Calculations on Cs2HfSe3 (Cmcm) with DFT (r2SCAN) yield a ΔE_f of -1.62 eV/atom. With r²SCAN+U, we obtain for CoTeO3 (R-3) a ρ of 5.02 g/cm^3. Calculations on ThFe2P2 (P4/nmm) with DFT (r2SCAN) (remark: the magnetic order is undecided) yield a maximum on-site magnetic moment of 2.71 μB, a saturation magnetic polarisation J_s of 0.39 T, a magnitude of the spin polarization at the Fermi level of 17 % and a lowest energy among non-FM spin configurations, referenced to FM of 1 meV per magnetic atom. With evGW0, we obtain for RbBa2Nb3O10 (P1) a calculated bandgap of 3.81 eV. With DFT (r2SCAN), we obtain for PaN2 (C2/m) a ρ of 10.65 g/cm^3 and an E_coh of 6.81 eV/atom. With r²SCAN+rVV10, we obtain for Cr4As2O9 (P321) a ρ of 4.70 g/cm^3, a decomposition energy ΔE_d (compound minus competing phases) of 13 meV atom⁻¹ and an E_coh of 5.20 eV/atom. Calculations on Mg3Zn3N4 (Pmc21) with hybrid DFT (HSE06) yield a calculated bandgap of 1.32 eV. With DFT (r2SCAN), we obtain for beta-CrPO4 (Cmcm) a ρ of 3.95 g/cm^3, a decomposition energy ΔE_d (compound minus competing phases) of -31 meV atom⁻¹ and an E_coh of 5.46 eV/atom. With DFT (r2SCAN), we obtain for Na3Co3Ge2O10 (C2/m) a ΔE_f of -1.71 eV/atom. As measured, PbMoO4 (I41/a) has a formation enthalpy of -1051.9 kJ/mol (wulfenite, 298.15 K). Calculations on wulfenite (PbMoO4) (I41/a) with DFT-PBE yield a ΔE_f of -1.84 eV/atom. Calculations on Zr6Pt16Si7 (Fm-3m) with DFT (r2SCAN) yield a net spin moment of 0.00 Bohr magnetons per atom. Calculations on CsTl4AlS4 (I-4) with an optimally tuned hybrid (PBE-based, with a spin-orbit correction) yield a calculated band gap indirectness (E_dir − E_g) from the optimally tuned hybrid of 0.15 eV. With DFT-PBE, we obtain for Cs5Ag2F8 (C2/m) a ΔE_f of -2.12 eV/atom. Calculations on Li6TbCd (P4/nmm) with DFT (r2SCAN) yield a cell volume per atom of 22.1 Å^3/atom. With DFT (r2SCAN), we obtain for K2AlF5 (P4/mmm) a ΔE_f of -3.52 eV/atom. With DFT (r2SCAN), we obtain for KCeGeSe4 (P21) a net spin moment of 0.14 Bohr magnetons per atom.